Calculated properties

Y$_{2}$RuZn$_{2}$ (space group Immm); r2SCAN; abs. cross section per particle volume (small sphere in water, 400–700 nm) 16 μm²/μm³; abs. cross section per particle volume (small sphere in water, 700–1350 nm) 6.6 μm²/μm³
FeP$_{3}$O$_{9}$ (space group Cc); r2SCAN+U; mean Bader charge on iron atoms 2.12 e; mean Bader charge on phosphorus atoms 3.90 e; mean Bader charge on oxygen atoms -1.54 e
La2ZnSb4 (space group P-4m2); r2SCAN+rVV10; L* value 72; CIE 1976 a* coordinate -1; CIELAB b* -1; CIE 1976 a,b chroma 2
Tl$_{2}$CdFeCl$_{6}$ (space group P4mm); r2SCAN+U+rVV10; energy separation to the next valence band of the same spin 0.31 eV
Pd$_{5}$SbP (space group P4/mmm); r2SCAN; unscreened intraband plasma energy 4.72 eV; lowest unscreened intraband plasma energy over electric-field directions 4.62 eV; lowest bulk plasmon energy 16.25 eV; solar absorptance at zero transmittance 42 %; visible light transmission (VLT) through a 10 nm film 24 %; energy width ΔE of the hyperbolic window 0.00 eV
Fr2CuO2 (space group I4/mmm); r2SCAN+rVV10; mean atomic volume 26.6 Å^3/atom
Cu6TeSe2 (space group C2/c); r2SCAN; electron band mass 0.28 m_e
YPd$_{5}$Ag$_{2}$ (space group I4/mmm); r2SCAN; real part of the dielectric function at 633 nm -2.2; imaginary part of the dielectric constant at a wavelength of 633 nm 21
HgGeI$_{2}$ (space group R3m); r2SCAN+rVV10; nearest-neighbour bond length d(Ge–I) 2.99 Å; nearest-neighbour bond length d(Hg–I) 3.83 Å
Ba$_{3}$ScNb$_{2}$O$_{9}$ (space group P-3m1); r2SCAN; unscreened intraband plasma energy 2.75 eV; lowest unscreened intraband plasma energy over electric-field directions 2.67 eV; lowest bulk plasmon energy 1.22 eV; extent of the optically clear region above the plasmon energy 2.96 eV; solar absorptance at zero transmittance 75 %; visible light transmission (VLT) through a 10 nm film 96 %
Ta2NbSi6 (space group C222); r2SCAN; intensity reflection coefficient at 450 nm 53 %; intensity reflection coefficient at 550 nm 51 %; intensity reflection coefficient at 633 nm 47 %; intensity reflection coefficient at 650 nm 46 %
C$_{4}$H$_{3}$ClO$_{4}$ (space group P2$_{1}$/c); r2SCAN+rVV10; m*$_{h}$,b 4.6 m_e; effective mass of holes at 18° to the a-axis 13 m_e; effective hole mass along a direction tilted 18° from the normal to the a–b plane 41 m_e